Compound, Case, Method, Remark, "Core-level Cu 2p3/2 binding energy (from the Fermi level, calibrated to one measured line) [eV]", Core-level Cu 2p3/2 binding-energy shift (relative to the substrate's own line) [eV]
bare Cu(111) surface, "surface Cu atom (bonded to 9 Cu, and to N of the adsorbate; 0.1 Å above the adsorbate-free surface's top heavy atom; one of 2 alike) beside the adsorbed product of the step NH3 → NH2* + H* (NH3 dissociates at a bond to H), at a coverage of 1.14/nm²", RPBE ΔSCF on r2SCAN+rVV10 geometries, the product may have lower forms, 932.51, -0.30